DFT results

compound & space group & functional & result \\
\hline
Ti$_2$Be$_3$Ge & R-3m & r2SCAN meta-GGA & density 4.53 g/cc; signed distance to the hull of all other phases (positive above) 71 meV atom⁻¹; Fermi-level density of states 0.36 per eV per atom \\
BaSrSb$_2$As & Fmmm & DFT (PBE) & mean atomic volume 33.4 A^3/atom \\
CaHfO$_3$ & Imma & HSE06 hybrid DFT & theoretical minimum direct energy gap 5.66 eV \\
SrAlSnH & P6$_3$mc & HSE06 hybrid DFT & theoretical minimum direct energy gap 1.21 eV \\